Calculated properties

1. InAlP2 (P-4m2) with C on 6.25% of the Al sites (6.8×10²⁰ cm⁻³), ordered alloy, periodic array of neutral dopants, at the undoped r2SCAN lattice, site symmetry m, no spin-orbit coupling: LAK on r²SCAN geometries (remark: not checked against measurements; another form is close in energy, and other methods may prefer it) C-projected weight of the conduction-band edge 1.9 %, CBM spin splitting (minority − majority) 0.022 eV